First-principles data

Crystal	Space group	Case	Theory	Remark	Result
monoclinic HfO2	P21/c	Ca on Hf's site next to interstitial F, net spin 1 μB at charge -2 and 0 μB at charge -3, in a metastable form at charge -3	HSE06	one charge is never the lowest (negative U); the host also self-traps holes; such barriers missed their lab check, and real ones can be far lower	Marcus hole-capture barrier, q = -3 0.06 eV
4H-SiC	-	missing Si atom paired with a Mg substitutional on Si, both on k sites of Si, spin moment 0 μB in charge state 0 and 1 μB in charge state -1, metastable in charge state 0	r2SCAN	the same atoms are lower as another defect; may be a broken-symmetry spin state; such barriers missed their lab check, and real ones can be far lower	Marcus hole-capture barrier, q = -1 0.04 eV
Si	-	Ni interstitial paired with a substitutional In impurity, N↑ − N↓ equivalent to 0 μB at q = +1 and 1 μB at q = 0	r2SCAN	such barriers missed their lab check, and real ones can be far lower	Marcus barrier for electron capture in charge state +1 2.32 eV; classical barrier for hole capture at charge state 0 (configuration-coordinate diagram) 0.00 eV; Marcus hole-capture barrier, q = 0 0.00 eV
monoclinic Ga2O3	-	Re substitutional on Ga, Ga site type: 6 × O at mean 2.00 Å, spin polarization 1 μB at q = +3 and 2 μB at q = +2	r2SCAN	such barriers missed their lab check, and real ones can be far lower	Marcus barrier for electron capture in charge state +3 0.78 eV